* MgGeSb2 (I-42d): r2SCAN+SOC (remark: The undoped crystal's own electrons and holes change the coefficient by 10 μV/K or more up to 10¹⁸ per cm³ at 600 K and up to 10¹⁹ at 900 K, and the second set's often at heavier doping and lower temperature too. Those values hang on the gap, and on giving electrons and holes the same relaxation time. r2SCAN usually makes a gap too narrow. HSE06 gives these bands a gap of 0.87 eV) intrinsic electrical conductivity in the a direction divided by the relaxation time at room temperature 7.9e-06 ×10¹⁸ per Ω m s, intrinsic electrical conductivity in the a direction divided by the relaxation time at 600 K 0.012 ×10¹⁸ per Ω m s, intrinsic electrical conductivity in the a direction divided by the relaxation time at 900 K 0.19 ×10¹⁸ per Ω m s, σcc/τ at zero doping and T = 300 K 1.2e-05 ×10¹⁸ per Ω m s, σcc/τ at zero doping and T = 600 K 0.014 ×10¹⁸ per Ω m s, σcc/τ at zero doping and T = 900 K 0.20 ×10¹⁸ per Ω m s
* Rb2NbF6 (rubidium niobium fluoride) (P-3m1): r²SCAN (remark: without LO-TO splitting) ω_max(Γ) 588 cm-1